First-principles data

At the transition-state theory on r2SCAN+rVV10 level, the reaction HfCp(NMe2)3 → Hf(C5H5)(NMe2)2* + NMe2* (HfCp(NMe2)3 = (cyclopentadienyl)tris(dimethylamido)hafnium) at a full inhibitor layer of acetic acid (bound by AcOH → C2H3O2* + ½ H2; 7.4 per nm²) on clean (110) surface of tungsten (supercell area 1.48 nm², p_gas = 10 Pa) (remark: not checked against measurements; from a constrained structure, not a true saddle; the inhibitors move aside, over an unknown barrier; with estimated vibrations) shows a log10(ν / s⁻¹) of the reaction out of the adsorbed state at 250 °C of 8.2 and a log10 of the rate constant from the adsorbed state in s⁻¹ at 250 °C of -64.4.